Calculated properties

We ran transition-state theory on r2SCAN+rVV10 on the reaction Hf-O + H2 → Hf-H + H-O of one molecule with one Hf-O bond in amorphous HfO2 network (for one 2.17 Å Hf–O linkage taken as typical, its attacked Hf having 7 bonds to O and its outgoing O bridging 4 Hf at 101°, 106° and 130° to the linkage) (remark: not checked against measurements; a learned potential made the glass; the search is unsure in glasses with a metal; rough, as the saddle's unstable mode wasn't resolved; the attacked bond doesn't fully break; no tunnelling or back reaction) and found that its log10 of the rate constant in s⁻¹ (once the molecule is beside the bond, 400 °C) is -1.4, its log10 of the rate per bond in s⁻¹ (in equilibrium with the gas at 1 bar, 400 °C) is -11.0, its log10 of the rate constant in s⁻¹ (once the molecule is beside the bond, 900 °C) is 4.3 and its log10 of the rate per bond in s⁻¹ (in equilibrium with the gas at 1 bar, 900 °C) is -3.7.